Q: What does r2SCAN+rVV10 give for the (110) surface plane of Ag2HgSiTe3Se [Cm, no. 8] (terminated by half a plane of Te over Hg and, on the other side, terminated by half a plane of Te over Ag and Se)?
A: The average surface formation energy is 0.44 J/m² and the mean direction-averaged surface stress (tensile positive) is 0.4 N/m.

Q: What does hybrid DFT (HSE06) give for a native N interstitial in AlN (aluminum nitride) [P42/mnm, no. 136]?
A: The (2+/+) CTL above the VBM is 0.30 eV, the (2+/+) CTL below the CBM is 4.91 eV, the (+/0) CTL above the VBM is 1.55 eV, the (+/0) CTL below the CBM is 3.66 eV, the (0/-) CTL above the VBM is 2.23 eV and the (0/-) CTL below the CBM is 2.97 eV.

Task: estimate the r2SCAN+rVV10 result for a dilute Cu dopant in NiBi3 [Pnma, no. 62] (remark: it replaces Bi; with a chemical potential of 0.0 eV for the replaced atom).
Answer: solution enthalpy referenced to the pure solute element 0.61 eV

Q: What does hybrid DFT (HSE06) give for the (010) surface plane of Ba2ZnSi2O7 [C2/c, no. 15] (terminated by 2 Ba over 2 O, from the bulk band edges)?
A: The VBM depth below vacuum is 4.74 eV.

Q: What does hybrid DFT (HSE06) give for the (0001) surface plane of YCo(CN)6 (yttrium hexacyanocobaltate) [P63/mmc, no. 194] (terminated by half a plane of Co over 3 C, from the bulk band edges)?
A: The VBM depth below vacuum is 8.63 eV.

Q: What does r2SCAN with HSE06 band edges give for La at the Sr position in SrZn2As2 [P-3m1, no. 164] (at the defect's most favorable μ limit)?
A: The formation energy for E_F in the middle of the band gap is 0.15 eV.

Q: What does hybrid DFT (HSE06) give for interstitial Li in RbIO4 [I41/a] (remark: further charges may be stable)?
A: The (+/0) CTL above the VBM is 3.75 eV and the (+/0) CTL below the CBM is 0.81 eV.

Task: estimate the DFT (r2SCAN) result for the (001) surface of TaRhGe [Pnma] (ending in Rh over Ge).
Answer: E_vac − E_F 4.43 eV

Q: What does hybrid DFT (HSE06) give for a P-site vacancy in Sr2ZnBiP [P21/m, no. 11] (remark: further charges may be stable)?
A: The (+/0) CTL above the VBM is 0.84 eV and the (+/0) CTL below the CBM is 0.00 eV.

Q: What does hybrid DFT (HSE06) give for a Ti-site vacancy in CaTiSiO5 (calcium titanium silicate) [C2/c, no. 15]?
A: The (+/-) CTL above the VBM is 2.04 eV and the (+/-) CTL below the CBM is 2.65 eV.

Task: estimate the hybrid DFT (HSE06) result for the (10-1) surface plane of Ba4Si3Br2 [P21/c, no. 14] (terminated by Ba over Ba and Br, from the bulk band edges).
Answer: CBM depth below vacuum 1.32 eV

Q: What does r2SCAN+U+rVV10 give for the (0001) surface plane of 1T-vanadium(II) chloride (terminated by Cl over V)?
A: The cleavage energy is 14.6 meV/Å² and the azimuthally averaged tensile surface stress is 0.0 N/m.

Q: What does DFT (r2SCAN) give for the (10-10) surface plane of NaNbS2 [P63/mmc, no. 194] (terminated by S over NaNb)?
A: The azimuthally averaged tensile surface stress is 0.4 N/m.

Q: What does PBE0 give for a defect pair of a Be-site vacancy and a Be-site vacancy in wurtzite beryllium oxide (remark: v_Be–v_Be(+2) can rearrange into a lower defect; v_Be–v_Be(+1) can rearrange into a lower defect; the host may rearrange around v_Be–v_Be(+1); v_Be–v_Be can rearrange into a lower defect)?
A: The (2+/+) CTL above the VBM is 0.56 eV.

Q: What does DFT (r2SCAN) give for a neutral O-site vacancy in Zr3Al2O [P4132, no. 213] (at the O-rich extreme)?
A: The formation energy E_f is 6.34 eV.

Q: What does hybrid DFT (HSE06) give for Zr migration by the interstitial mechanism in Si3N4 [P63/m] (β-phase, charge +2, unpaired electrons: 2)?
A: The migration barrier height along [0 0 1] is 0.78 eV.

Q: What does r2SCAN with HSE06 band edges give for Sr at the Rb position in RbMoO3(IO3) (rubidium molybdenyl iodate) [Pna21, no. 33] (host decomposition products as atomic reservoirs) (remark: further charges may be stable)?
A: The formation energy for E_F in the middle of the band gap is 1.25 eV.

Task: estimate the CCSD(T) embedded in RPA+ result for V_O migration in rock-salt calcium oxide (2+ charge state) (remark: not checked against measurements).
Answer: migration energy for a single jump over the shortest distance (3.39 Å) 2.01 eV

Task: estimate the hybrid DFT (HSE06) result for a native Ba interstitial in BaTi2F10 [C2/c, no. 15] (remark: further charges may be stable).
Answer: (2+/+) CTL above the VBM 4.62 eV and (2+/+) CTL below the CBM 1.58 eV

Q: What does hybrid DFT (HSE06) give for a defect pair of Al at the Sc position and a Sc-site vacancy in cubic scandium oxide [Ia-3, no. 206] (remark: the host may rearrange around Al_Sc–v_Sc(+2); the host may rearrange around Al_Sc–v_Sc(+1))?
A: The (2+/+) CTL above the VBM is 0.72 eV and the (2+/+) CTL below the CBM is 4.98 eV.

Q: What does DFT (r2SCAN) give for a neutral Sr-site vacancy in SrRh2As2 [I4/mmm, no. 139] (at the Sr-rich extreme)?
A: The ΔE_f without atomic relaxation is 2.53 eV and the ΔM_net is 0.0 μB.

Q: What does r2SCAN with HSE06 band edges give for F at the O position in Bi2O2(SO4) [C2/c, no. 15] (8f site, fractional coordinates 0.25, 0.47, 0.62)?
A: The ZPL position for hole capture by a center of charge 0 is 3.33 eV, the Franck–Condon shift for hole capture at charge 0 is 1.36 eV, the avg. phonon energy (h⁺ capture at q = 0) is 42 meV, the lower-bound Huang-Rhys factor for capture of a hole by the defect with charge 0 is 32.6, the classical hole capture barrier from the configuration coordinate diagram (initial charge 0) is 0.71 eV and the free-to-bound emission peak (radiative hole capture, initial q = 0) is 1.97 eV.

Q: What does r2SCAN with HSE06 band edges give for Br at the Se position in RuPSe [P21/c, no. 14]?
A: The ZPL position for hole capture by a center of charge 0 is 0.49 eV, the Franck–Condon shift for hole capture at charge 0 is 0.18 eV, the avg. phonon energy (h⁺ capture at q = 0) is 31 meV, the lower-bound Huang-Rhys factor for capture of a hole by the defect with charge 0 is 6.0, the classical hole capture barrier from the configuration coordinate diagram (initial charge 0) is 0.13 eV and the free-to-bound emission peak (radiative hole capture, initial q = 0) is 0.31 eV.

Task: estimate the DFT (r2SCAN) result for the (100) surface plane of Y2RhB10 [Pbam, no. 55] (terminated by B over Rh).
Answer: E_vac − E_F 4.76 eV